First-principles data

Within G0W0 from r2SCAN, with spin-orbit coupling where it matters, averaged at 300 K, over all directions, rhombohedral TlInSe2 (thallium indium diselenide) (R3m, rhombohedral) (start: r²SCAN, carriers: electrons) is found to have a G0W0 avg. electron mass m* of 0.27 m₀.